Calculated properties

Formula	Theory	Remark	Formation energy relative to CH4(g) and H2(g) [eV]
CHCCHC/Ru(10-15)	RPBE//rev-vdW-DF2	the same calculation in rev-vdW-DF2 missed its lab check	5.11